Simulation summary

LiSr2ScB4O10 (P21/c) by r2SCAN + SOC → hole-band spin splitting 0.00 meV, k-linear spin-splitting coefficient of the valence band 0.00 eV Å, conduction-band spin splitting Δ_c 0.00 meV, k-linear conduction-band spin-splitting coefficient 0.00 eV Å
Sc3MnS6 (R3, rhombohedral) by r2SCAN → DOS at the Fermi level 0.41 per eV per atom
CaMg4Si3 (P4/mmm) by r2SCAN → abs. cross section per particle volume (small sphere in water, 400–700 nm) 7.2 μm²/μm³, abs. cross section per particle volume (small sphere in water, 700–1350 nm) 1.3 μm²/μm³
Ca3Ge3Si (C2/m, monoclinic) by r2SCAN → DOS at the Fermi level 0.39 per eV per atom